Calculated properties

Calculations on Mg4 S2 Se1 Te1 [No. 160] (1 + 1 superlattice) with MS2 yield a hole mass (harmonic mean over directions) of 0.503 m_e.
Calculations on As1 Ga4 P2 Sb1 [No. 6] (2 + 2 superlattice) with GGA-PBEsol (remark: doubtful: the gap is so narrow that the bands may be inverted) yield a hole mass (harmonic mean over directions) of 0.126 m_e.
With r²SCAN, we obtain for Pb1 S1 Sn1 Te1 [No. 6] (1 + 1 superlattice) (remark: doubtful) a hole mass (harmonic mean over directions) of 0.191 m_e.
With GFN1-xTB (tight binding), we obtain for Mo2 S1 Se3 [No. 156] (remark: doubtful: it relaxed to a cell whose proportions differ from the given one's by over 8%) a hole mass (harmonic mean over directions) of 1.249 m_e.
Calculations on Cd1 Mg1 S4 Zn2 [No. 156] (1 + 1 superlattice) with GGA-PBE yield a hole mass (harmonic mean over directions) of 0.545 m_e.
With revPBE, we obtain for Al1 As2 In3 P2 [No. 8] (4 + 4 superlattice) a hole mass (harmonic mean over directions) of 0.086 m_e.
With GGA-PBEsol, we obtain for Cd1 Mg1 O4 Zn2 [No. 156] (1 + 1 superlattice) a hole mass (harmonic mean over directions) of 0.480 m_e.
With GGA-PBE, we obtain for C4 Ge1 Pb2 Si1 [No. 156] (1 + 1 superlattice) a hole mass (harmonic mean over directions) of 0.155 m_e.